First-principles data

With r²SCAN+U, we obtain for FeP4O11 (P-1) a P–O nearest-neighbor distance of 1.45 Å and a Fe–O nearest-neighbor distance of 2.02 Å. Calculations on rhombohedral Ca4Ag2Sn (R-3m) with r²SCAN yield a width of the hyperbolic region of 0.00 eV and a mean imaginary dielectric constant ε₂ due to interband transitions at wavelengths of 800 to 2500 nm of 30. Calculations on rhombohedral Sc2TeSe (R-3m) with r²SCAN yield an imaginary dielectric function ε2 (interband only) at 3 eV of 4.3 and an imaginary dielectric function ε2 (interband only) at 5 eV of 7.8. Calculations on 193Ir Mössbauer spectroscopy of cubic MgHfIrGa (F-43m) with r²SCAN yield a δIS (Ir, rel. to Ir metal) of 1.20 mm/s and an electric quadrupole splitting at the iridium nucleus of 0.00 mm/s. With r²SCAN, we obtain for tetragonal FePt2 (I4/mmm) a cell volume per atom of 14.4 Å³/atom. With r²SCAN, we obtain for weberite-type Gd3NbO7 (Cmcm) a Nb–O nearest-neighbor distance of 1.97 Å and a Gd–O nearest-neighbor distance of 2.23 Å. Calculations on C15H9F3O2 (P21) with r²SCAN+rVV10 shifted to the HSE06 gap yield a photon energy at which the direct absorption coefficient reaches 1 μm⁻¹ of 4.07 eV, a theoretical absorption onset energy minus bandgap of 0.04 eV, a photon energy at which the direct absorption coefficient reaches 10 μm⁻¹ of 4.09 eV, a linear absorption coefficient (direct transitions, 589 nm) of 0.00 per μm and a η_max of an ideal 0.5 μm thick solar cell (direct transitions only) of 0.0 %. With r²SCAN, we obtain for MoFePt2 (I4/mmm) a volume-normalized absorption cross section of a small nanosphere in water (400–700 nm) of 8.4 μm²/μm³ and a volume-normalized absorption cross section of a small nanosphere in water (700–1350 nm) of 3.3 μm²/μm³. Calculations on trigonal Ti3SBr6Cl (P3m1) with r²SCAN+U+rVV10 yield an E(VB) − E(VB−1) in the spin channel of the valence-band maximum of 0.02 eV. Calculations on cubic ScHfMo4 (F-43m) with r²SCAN yield a CIELAB lightness of 85, an a* of -3, a colour coordinate b* of 3 and a C* of 5. With r²SCAN, we obtain for monoclinic NaAu(IO3)4 (P21/c) an electron effective mass mn* (density of states) of 13 m0, a NC (300 K) of 1.2e+21 cm^-3, an energy offset of the second conduction band from the first of 0.00 eV, a mh* of 7.7 m0, a valence band DOS mass of 8.5 m0 and a NV (300 K) of 6.2e+20 cm^-3. With HSE06, we obtain for BaVO2(PO4) (P21/c) a theoretical direct band gap of 4.19 eV and a theoretical band gap in the presence of spin-orbit coupling of 4.10 eV. With r²SCAN, we obtain for monoclinic K3ClF6 (P21/c) a cell volume per atom of 18.6 Å³/atom. With r²SCAN, we obtain for orthorhombic YNb2N4 (Cmcm) an imaginary dielectric function ε2 (interband only) at 0.5 eV of 1.3, an imaginary dielectric function ε2 (interband only) at 0.75 eV of 1.8, an imaginary dielectric function ε2 (interband only) at 1 eV of 3.9, an imaginary dielectric function ε2 (interband only) at 1.25 eV of 7.3, an imaginary dielectric function ε2 (interband only) at 1.5 eV of 8.3 and an imaginary dielectric function ε2 (interband only) at 2 eV of 6.5. Calculations on hexagonal LaPtCu4 (P-6m2) with r²SCAN yield a bulk elastic modulus of 125 GPa. With r²SCAN+rVV10, we obtain for orthorhombic SrYAgTe3 (Cmcm) a ⟨q_Bader⟩(Ag) of -0.03 e, a ⟨q_Bader⟩(Sr) of 1.50 e, a ⟨q_Bader⟩(Y) of 1.87 e and a ⟨q_Bader⟩(Te) of -1.11 e.